formula  case  functional  remark  result
amorphous Al$_2$O$_3$ with 7.2 OH groups/nm²  C atom (in a molecule with no bond to the surface; bonded to 2 H, C and Ru; one of 2 alike) of intact adsorbed tricarbonyl(2,3-dimethylbutadiene)ruthenium, adsorbate coverage of 0.90 per nm²  HSE06 ΔSCF on r2SCAN+rVV10 geometries  its lab check passed, but had no case like this; one small patch, and a learned potential made the glass; the surface is metastable, as it has a lower form  C 1s core ionization energy (relative to the vacuum level of the surface with no adsorbate, calibrated using one experimental peak) 289.39 eV
bare Ir(111) slab  C atom (bonded to H and 2 C, and to Ir of the surface; C-C 1.44 to 1.48 Å, C-surface Ir 2.16 Å) of intact adsorbed Ir(acac)3, adsorbate coverage of 0.63 per nm²  RPBE ΔSCF on r2SCAN+rVV10 geometries  its lab check passed, but had no case like this  C 1s binding energy (referenced to the Fermi level, calibrated to one measured line) 284.22 eV
Ru(0001), with a full layer of H in fcc hollows  C atom (in a molecule with no bond to the surface; bonded to 2 H and 2 C; one of 2 alike) of intact adsorbed Ru(EtCp)2, coverage 0.99 per nm²  r2SCAN ΔSCF on r2SCAN+rVV10 geometries  its lab check passed, but had no case like this  C 1s binding energy (referenced to the Fermi level, calibrated to one measured line) 284.42 eV
zinc-blende ZnS(110) with one H$_2$S per top-layer Zn, one third dissociated to SH + H  C atom (in C2H8N, which has no bond to the surface; bonded to 3 H and N; one of 2 alike) of reacted HNMe2 (turned into C2H8N (with H from the slab, with no bond to the surface)), adsorbate coverage of 0.82 per nm²  r2SCAN ΔSCF on r2SCAN+rVV10 geometries  its lab check passed, but had no case like this; the surface is metastable, as it has a lower form; other products may be lower  C 1s core ionization energy (relative to the vacuum level of the surface with no adsorbate, calibrated using one experimental peak) 291.59 eV
α-cristobalite SiO$_2$(101) slab terminated by 2.4 Me3SiO and 2.4 OH groups per nm² of surface  C atom (in a molecule with no bond to the surface; bonded to H and 2 N; C-N 1.32 to 1.34 Å) of intact adsorbed 1,2,4-triazole, adsorbate coverage of 0.61 per nm²  HSE06 ΔSCF on r2SCAN+rVV10 geometries  its lab check passed, but had no case like this; one of several forms of this termination  C 1s core ionization energy (relative to the vacuum level of the surface with no adsorbate, calibrated using one experimental peak) 291.81 eV
amorphous Ta2O5 with 4.7 OH per nm²  C atom (in C9H24N3Zr; bonded to 2 H, N and C; one of 3 alike) of the adsorbed product of the step O-H* + Zr(NEtMe)4 → O-Zr(NEtMe)3* + HNEtMe, coverage 0.79 per nm²  r2SCAN ΔSCF on r2SCAN+rVV10 geometries  its lab check passed, but had no case like this; one small patch, and a learned potential made the glass; the surface is metastable, as it has a lower form; the product may have lower forms  C 1s core ionization energy (relative to the vacuum level of the surface with no adsorbate, calibrated using one experimental peak) 290.06 eV
bare W(110)  C atom (bonded to 3 H and C) of intact adsorbed Si(nPr)Cl3, coverage 0.88 per nm²  RPBE ΔSCF on r2SCAN+rVV10 geometries  its lab check passed, but had no case like this; at best metastable, as a reacted form is lower  C 1s binding energy (referenced to the Fermi level, calibrated to one measured line) 284.79 eV
($\bar{1}$11)-oriented monoclinic ZrO$_2$ after surface hydroxylation (4.5 × 10¹⁴ OH/cm² in bridging sites)  C atom (bonded to 3 H and N; C-N 1.45 Å; one of 9 alike) of intact adsorbed Ta(NMe2)5, adsorbate coverage of 0.75 per nm²  r2SCAN ΔSCF on r2SCAN+rVV10 geometries  its lab check passed, but had no case like this; at best metastable, as a reacted form is lower; a bond of the surface opens  C 1s core ionization energy (relative to the vacuum level of the surface with no adsorbate, calibrated using one experimental peak) 289.58 eV
adsorbate-free β-Si$_3$N$_4$(0001)  C atom (bonded to 3 H and C; 3.3 Å above the adsorbate-free surface's top heavy atom; one of 5 alike) of intact adsorbed SiH2(NHtBu)2, adsorbate coverage of 0.67 per nm²  PBEsol ΔSCF on r2SCAN+rVV10 geometries  its lab check passed, but had no case like this; the surface is metastable, as it has a lower form; partly dissociated, with a bond stretched by over 18%; at best metastable, as a reacted form is lower  C 1s core ionization energy (relative to the vacuum level of the surface with no adsorbate, calibrated using one experimental peak) 290.54 eV
β-phase Ga$_2$O$_3$ (010) facet with a hydroxyl layer of 5.8 terminally bound and 5.8 bridge-bonded OH per nm²  C atom (in C9H21O3Ti; bonded to 3 H and C; one of 6 alike) of the adsorbed product of the step O-H* + Ti(OiPr)4 → O-Ti(OiPr)3* + iPrOH, adsorbate coverage of 0.73 per nm²  HSE06 ΔSCF on r2SCAN+rVV10 geometries  its lab check passed, but had no case like this; the product may have lower forms  C 1s core ionization energy (relative to the vacuum level of the surface with no adsorbate, calibrated using one experimental peak) 289.89 eV
bare Cu(111)  C atom (in C10H14CuO4; bonded to H and 2 C, and to Cu of the surface) of the adsorbed product of the step Cu(acac)2 → Cu(acac)* + acac*, coverage 1.14 per nm²  r2SCAN ΔSCF on r2SCAN+rVV10 geometries  its lab check passed, but had no case like this; the product may have lower forms  C 1s binding energy (referenced to the Fermi level, calibrated to one measured line) 283.86 eV
AlN(0001), with three F for every four top Al atoms  C atom (bonded to 3 H and C; C-C 1.55 Å) of intact adsorbed ZnEt2, coverage 1.00 per nm²  HSE06 ΔSCF on r2SCAN+rVV10 geometries  its lab check passed, but had no case like this; the slab has an unscreened polarization field; the slab's own field lowers the top's lines by roughly 0.55 eV against the substrate's; at best metastable, as a reacted form is lower; a bond of the surface opens  C 1s core ionization energy (relative to the vacuum level of the surface with no adsorbate, calibrated using one experimental peak) 291.50 eV
bare Si(111), with adatoms and rest atoms (2×2)  C atom (bonded to 2 C and O) of intact adsorbed acetylacetone (enol), coverage 0.65 per nm²  r2SCAN ΔSCF on r2SCAN+rVV10 geometries  the real surface's full reconstruction is left out; at best metastable, as a reacted form is lower; less sure, as electrons probably drifted into a level that the hole pulls down  C 1s core ionization energy (relative to the vacuum level of the surface with no adsorbate, calibrated using one experimental peak) 290.71 eV
hydroxylated anatase TiO2(001), with 4.7 terminal OH per nm²  C atom (in C4H8O; bonded to H, O and C, and to O of the surface) of reacted butanal (turned into C4H9O2 (with OH from the slab, on Ti)), coverage 0.78 per nm²  HSE06 ΔSCF on r2SCAN+rVV10 geometries  the real surface's full reconstruction is left out; other products may be lower  C 1s core ionization energy (relative to the vacuum level of the surface with no adsorbate, calibrated using one experimental peak) 293.37 eV
bare Mo(110) slab  C atom (bonded to 3 H and C; one of 6 alike) of intact adsorbed SiH2(NHtBu)2, adsorbate coverage of 0.65 per nm²  PBEsol ΔSCF on r2SCAN+rVV10 geometries  its lab check passed, but had no case like this; at best metastable, as a reacted form is lower  C 1s binding energy (referenced to the Fermi level, calibrated to one measured line) 284.61 eV
hydroxylated monoclinic HfO$_2$ ($\bar{1}$11) facet with 2.3 terminal OH and 2.3 μ-OH groups per nm²  C atom (bonded to 3 H and N; one of 4 alike) of intact adsorbed W(NtBu)2(NMe2)2, adsorbate coverage of 0.57 per nm²  r2SCAN ΔSCF on r2SCAN+rVV10 geometries  its lab check passed, but had no case like this; at best metastable, as a reacted form is lower  C 1s core ionization energy (relative to the vacuum level of the surface with no adsorbate, calibrated using one experimental peak) 289.86 eV